Computed values

hybrid DFT (HSE06) predicts that tantalum substituting for hafnium (Ta_Hf) (site 1 of 3) in hafnium nitride Hf5N4 (R-3m) (substituted fraction x = 1/20) has an energy of substitution of 1.69 eV.